Computed values

orthorhombic LuLaO3
functional: DD-r²SCANH with spin-orbit coupling
excess of the least direct gap over the band gap by DD-r2SCANH: 0.09 eV

InZnPS (space group No. 160)
functional: DD-r²SCANH with spin-orbit coupling
excess of the least direct gap over the band gap by DD-r2SCANH: 0.00 eV